## rhombohedral BaTiO3 [R3m]
r2SCAN results
shear modulus: 52 GPa
Young modulus: 137 GPa
experiment: BaTiO3 (P4mm): Young's modulus = 105 GPa (poled ceramic); BaTiO3 (tetragonal, P4mm): shear modulus = 67 GPa (polycrystal, 293 K, isotropic average from single-crystal data)

## F1 K1 Nb4 O5 [P4/mmm]
r2SCAN results
shear modulus: 97 GPa
Young modulus: 241 GPa

## Ba2MnTeO6 [Fm-3m]
r2SCAN+U results
shear modulus: 70 GPa
Young modulus: 177 GPa

## RaBiO2Cl [Cmcm]
r2SCAN+rVV10 results
shear modulus: 20 GPa
Young modulus: 52 GPa